First-principles data

| Crystal | Case | Method | Remark | Quadrupole coupling C_Q of ¹⁷O [MHz] |
|---|---|---|---|---|
| amorphous InGaZnO₄ (a-InGaZnO₄) | O atom (bonded to 2 In and 1 Ga; 2.93 Å from the defect) at an O vacancy (charge 0; the missing O was bonded to 3 In and 1 Zn; nearest metals In at 1.3 Å, In at 2.1 Å, Zn at 2.2 Å, In at 2.9 Å and Ga at 3.0 Å) | HSE06 on r²SCAN geometries | such values missed their lab check; a learned potential made the glass | 5.41 |